Task: estimate the DFT-r2SCAN result for Hᵢ–Si_In in zincblende InP (space group F4̄3m, No. 216) (charge 0, C3v symmetry, local vibrational mode: the 2nd highest of 7, a bend or wag of H across its bond to Si, 2-fold degenerate).
Answer: kinetic energy distribution (KED) fraction for the H atom in the defect 0.98

Task: estimate the DFT-r2SCAN result for O_Se–N_Se in 2H-WSe₂ (2H polytype, at the measured lattice, charge -1, C3v symmetry, local vibrational mode: the highest of 5, shared by the defect's N and O).
Answer: kinetic energy distribution (KED) fraction for the N atom in the defect 0.60, kinetic energy distribution (KED) fraction for the O atom in the defect 0.39 and angle of the mode eigenvector to the crystallographic c axis at the defect's nitrogen atom 0 degrees

Task: estimate the DFT-r2SCAN result for Oᵢ–Ti_In in bixbyite In₂O₃ (charge +1, C1 symmetry, local vibrational mode: the only one, mainly a stretch of O-O).
Answer: fractional contribution to the kinetic energy of the mode from one oxygen atom located 1.46 Å from the defect oxygen 0.50, kinetic energy distribution (KED) fraction for the O atom in the defect 0.48 and angle of the mode eigenvector to a ⟨110⟩ axis at the defect's oxygen atom 11 degrees

Q: What does DFT-r2SCAN give for C on O's site next to Ge on Zr's site in monoclinic ZrO2 (space group P21/c) (charge +4, at a 3-fold site of O, C1 symmetry, local vibrational mode: the highest of 3, mainly a stretch of O-C)?
A: The kinetic energy distribution (KED) fraction for the C atom in the defect is 0.65 and the mode kinetic energy fraction on O at 1.26 Å from the defect's C is 0.34.

Q: What does DFT-r2SCAN give for Si on Ga's site next to Te on P's site in zinc-blende GaP (space group F-43m) (charge 0, C3v symmetry, local vibrational mode: the 3rd highest of 3, mostly of atoms other than the defect's Si, in a phonon gap)?
A: The maximum kinetic energy distribution (KED) fraction among the 3 phosphorus atoms 2.29 Å from the defect's silicon is 0.22, the 2nd largest fractional contribution to the mode kinetic energy among the 3 P neighbours 2.29 Å away from the Si of the defect is 0.22, the kinetic energy fraction of the mode localised on the 3rd largest contributor of the 3 P neighbours at 2.29 Å from the defect Si is 0.22 and the kinetic energy distribution (KED) fraction for the Si atom in the defect is 0.05.

Task: estimate the DFT-r2SCAN result for Li_Zn–Al_Zn in wurtzite ZnO (space group P6₃mc, No. 186) (charge 0, Cs symmetry, local vibrational mode: the highest of 10, mainly a stretch of O-Al).
Answer: mode kinetic energy fraction on O at 1.76 Å from the defect's Al 0.56, kinetic energy distribution (KED) fraction for the Al atom in the defect 0.38 and angle of the mode eigenvector to the crystallographic c axis at the defect's aluminum atom 78 degrees

Task: estimate the DFT-r2SCAN result for B on Ga's site next to Mg on Ga's site in zinc-blende GaAs (space group F-43m) (charge -1, Cs symmetry, local vibrational mode: the 3rd highest of 6).
Answer: kinetic energy distribution (KED) fraction for the B atom in the defect 0.94, KE(As)/KE(mode) for As at 2.19 Å from defect B (higher ratio of 2 such atoms) 0.02, fraction of the mode's kinetic energy on an As atom 2.19 Å from the defect's B (smaller fraction of 2 such atoms) 0.02 and angle of the mode eigenvector to a ⟨110⟩ axis at the defect's boron atom 1 degrees

Q: What does DFT-r2SCAN give for Hᵢ–V_B in cubic BAs (space group F4̄3m, No. 216) (charge 0, C3v symmetry, local vibrational mode: the 2nd highest of 2, a bend or wag of H across its bond to As, 2-fold degenerate, in a phonon gap)?
A: The kinetic energy distribution (KED) fraction for the H atom in the defect is 0.70, the modal KE fraction (nearby B, maximum of 3 values) is 0.07, the modal KE fraction (nearby B, 2nd highest value of 3) is 0.07, the fraction of the mode's kinetic energy on a nearby B atom (3rd largest contribution among 3 such atoms) is 0.07 and the mode kinetic energy fraction on As at 1.50 Å from the defect's H is 0.02.

Q: What does DFT-r2SCAN give for V_S–C_S in tungstenite (WS₂) (space group P6₃/mmc, No. 194) (2H polytype, at the measured lattice, charge -1, Cs but nearly C3v symmetry, local vibrational mode: the 3rd highest of 3)?
A: The kinetic energy distribution (KED) fraction for the C atom in the defect is 0.87, the kinetic energy fraction of the mode localized on the larger contributor of the 2 W neighbors at 1.97 Å from the defect C is 0.04, the fraction of the mode's kinetic energy on a W atom 1.97 Å from the defect's C atom (smaller fraction of 2 such atoms) is 0.04, the kinetic energy distribution (KED) fraction for one tungsten atom 1.96 Å from the defect's carbon is 0.03 and the angle of the mode eigenvector to the crystallographic c axis at the defect's carbon atom is 3 degrees.

Q: What does DFT-r2SCAN give for Hᵢ–V_Zn in cubic ZnTe (charge -1, C3v symmetry, local vibrational mode: the highest of 2, mainly a stretch of Te-H)?
A: The kinetic energy distribution (KED) fraction for the H atom in the defect is 0.99 and the angle of the mode eigenvector to a ⟨111⟩ axis at the defect's hydrogen atom is 0 degrees.

Q: What does DFT-r2SCAN give for B on Ga's site next to Ca on Ga's site in wurtzite GaN (space group P63mc) (charge 0, Cs symmetry, local vibrational mode: the 6th highest of 9, mostly of atoms other than the defect's B, in a phonon gap)?
A: The KE(N)/KE(mode) for N at 1.54 Å from defect B (higher ratio of 2 such atoms) is 0.50, the mode kinetic energy fraction on N at 1.44 Å from the defect's B is 0.19, the fraction of the mode's kinetic energy on an N atom 1.54 Å from the defect's B (smaller fraction of 2 such atoms) is 0.13 and the fractional contribution to the mode kinetic energy from a Ca atom in the neighbourhood of the defect is 0.03.

Q: What does DFT-r2SCAN give for Ti_Mg–B_Mg in MgO (space group Fm3̄m, No. 225) (charge +1, C1 symmetry, local vibrational mode: the 2nd highest of 4)?
A: The kinetic energy distribution (KED) fraction for the B atom in the defect is 0.74, the KE(O)/KE(mode) for O at 1.41 Å from defect B (higher ratio of 2 such atoms) is 0.12, the fraction of the mode's kinetic energy on an O atom 1.41 Å from the defect's B (smaller fraction of 2 such atoms) is 0.11 and the angle of the mode eigenvector to a ⟨110⟩ axis at the defect's boron atom is 1 degrees.

Task: estimate the DFT-r2SCAN result for Mg_Al–B_Al in wurtzite AlN (charge 0, Cs symmetry, local vibrational mode: the 2nd highest of 3) (remark: may lie within the host's longitudinal optical band).
Answer: kinetic energy distribution (KED) fraction for the B atom in the defect 0.51, KE(N)/KE(mode) for N at 1.55 Å from defect B (higher ratio of 2 such atoms) 0.09, fraction of the mode's kinetic energy on an N atom 1.55 Å from the defect's B (smaller fraction of 2 such atoms) 0.09, mode kinetic energy fraction on N at 1.47 Å from the defect's B 0.06 and angle of the mode eigenvector to the crystallographic c axis at the defect's boron atom 89 degrees

Q: What does DFT-r2SCAN give for Sc_Hf–C_O in ordered Hf₀.₅Zr₀.₅O₂ (space group Pc, No. 7) (polar orthorhombic phase, Hf and Zr in alternate (001) planes, charge -1, at a 3-fold site of O, C1 symmetry, local vibrational mode: the only one, mainly a stretch of O-C) (remark: may lie within the host's longitudinal optical band)?
A: The kinetic energy distribution (KED) fraction for the C atom in the defect is 0.65 and the mode kinetic energy fraction on O at 1.52 Å from the defect's C is 0.23.

Q: What does DFT-r2SCAN give for Hᵢ–Zr_La in A-type La₂O₃ (charge 0, C1 but nearly Cs symmetry, local vibrational mode: the 3rd highest of 5) (remark: the structure may be metastable in r2SCAN)?
A: The kinetic energy distribution (KED) fraction for the H atom in the defect is 0.89, the mode kinetic energy fraction on O at 2.55 Å from the defect's H is 0.02, the mode kinetic energy fraction on O at 2.54 Å from the defect's H is 0.02 and the angle of the mode eigenvector to the crystallographic c axis at the defect's hydrogen atom is 3 degrees.

Q: What does DFT-r2SCAN give for P on Si's site next to interstitial H in ZrSiO4 (space group I41/amd) (charge -2, C1 symmetry, local vibrational mode: the 2nd highest of 2, a bend or wag of H across its bond to P) (remark: the structure may be metastable in r2SCAN)?
A: The kinetic energy distribution (KED) fraction for the H atom in the defect is 0.95 and the angle of the mode eigenvector to the crystallographic c axis at the defect's hydrogen atom is 37 degrees.

Q: What does DFT-r2SCAN give for C on O's site next to Sc on Hf's site in HfO2 (space group Pca21) (charge +3, at a 3-fold site of O, C1 symmetry, local vibrational mode: the highest of 3)?
A: The kinetic energy distribution (KED) fraction for the C atom in the defect is 0.64, the mode kinetic energy fraction on O at 1.31 Å from the defect's C is 0.27 and the mode kinetic energy fraction on O at 1.33 Å from the defect's C is 0.09.

Q: What does DFT-r2SCAN give for C_Si–C_Si in zincblende SiC (3C polytype, charge +2, Cs symmetry, local vibrational mode: the 3rd highest of 6) (remark: the structure may be metastable in r2SCAN; may lie within the host's longitudinal optical band)?
A: The fraction of the mode's kinetic energy on the defect C whose nearest-C distance is the longer is 0.53, the maximum single-atom fractional contribution to the kinetic energy of the mode among the 3 carbon atoms 1.53 Å from the defect's carbon atom is 0.13, the weight in the mode's kinetic energy distribution (KED) of a single C at 1.53 Å from the defect C, 2nd highest of 3 such atoms is 0.13, the fraction of the mode's kinetic energy on one C atom 1.53 Å from the defect C (3rd largest among 3 such atoms) is 0.07 and the angle between the vibrational displacement and a ⟨110⟩ direction for the defect's C with the longer distance to its nearest C is 0 degrees.

Q: What does DFT-r2SCAN give for V_N–Al_Si in β-Si₃N₄ (charge -1, Cs symmetry, local vibrational mode: the highest of 2, mostly of atoms other than the defect's Al, in a phonon gap)?
A: The KE(N)/KE(mode) for N at 1.88 Å from defect Al (higher ratio of 2 such atoms) is 0.34, the mode kinetic energy fraction on N at 1.90 Å from the defect's Al is 0.22, the fractional contribution of a nearby silicon atom to the kinetic energy of the mode (greater of 2 such contributions) is 0.07, the modal KE fraction (nearby Si, lower value of 2) is 0.07, the kinetic energy distribution (KED) fraction for the Al atom in the defect is 0.03 and the fraction of the mode's kinetic energy on an N atom 1.88 Å from the defect's Al (smaller fraction of 2 such atoms) is 0.02.

Task: estimate the DFT-r2SCAN result for P_Si–B_Ge in zincblende Si₀.₅Ge₀.₅ (space group F4̄3m, No. 216) (an ordered alloy, charge 0, C3v symmetry, local vibrational mode: the 5th highest of 5, in a phonon gap).
Answer: 2nd largest fractional contribution to the mode kinetic energy among the 3 Si neighbours 2.12 Å away from the B of the defect 0.04, kinetic energy fraction of the mode localised on the 3rd largest contributor of the 3 Si neighbours at 2.12 Å from the defect B 0.04 and angle of the mode eigenvector to a ⟨111⟩ axis at the defect's phosphorus atom 0 degrees

Task: estimate the DFT-r2SCAN result for S_O–N_O in monoclinic Ga₂O₃ (charge +3, at a 3-fold site of O, C1 symmetry, local vibrational mode: the only one, shared by the defect's N and S).
Answer: kinetic energy distribution (KED) fraction for the N atom in the defect 0.67 and kinetic energy distribution (KED) fraction for the S atom in the defect 0.28